DFT results

B on Si's site next to a vacancy of N in β-Si3N4 in P63/m (charge +1, spin 1/2, on the N site with 3 Si at a mean 1.73 Å, about Cs symmetry, nucleus: N with 3 Si at 1.70 to 1.76 Å, 1.7 Å from the atom with the most spin, mean of 2 alike) was studied in PBEsol on HSE06 geometries (remark: this charge is never the stable one), where its isotropic ¹⁴N hyperfine coupling a equals 5.68 MHz, its axial ¹⁴N hyperfine coupling b (A∥ = a + 2b) equals 1.44 MHz, its quadrupole coupling eQVzz/h of ¹⁴N equals -2.13 MHz and its net spin on the atom (in its Voronoi cell) equals 0.027 electrons.
Within r²SCAN on HSE06 geometries, v$_{\mathrm{N}}$–v$_{\mathrm{Ga}}$ in α-GaN (charge +2, spin 1, about Cs symmetry, nucleus: N with 4 Ga at 1.94 to 1.95 Å, 3.0 Å from the atom with the most spin, mean of 2 alike) (remark: in a test radical the isotropic part was over 25% off the all-electron value) is found to have an isotropic ¹⁴N hyperfine coupling a of 2.20 MHz and an axial ¹⁴N hyperfine coupling b (A∥ = a + 2b) of 1.14 MHz.